Calculated properties

CdMg₃O₈Zn₄ [Pm], -1.5% biaxial strain in the (001) plane by PBE → average volume per atom 12.6 Å³/atom
cubic barium tin oxide [Pm3̄m], +2.4% biaxial strain in the (110) plane by PET-OMAD-S (machine-learned potential) → E_strain 14.19 meV per atom, average of the two in-plane principal stresses (tension taken as positive) 6.470 GPa
CoMnO₆Sb [P4₂nm] by PBE+U → average volume per atom 10.7 Å³/atom
Ba₂NbSe₆Ti [P3̄m1] by PBE → total density of states (TDOS) at E_F 0.132 states/eV per atom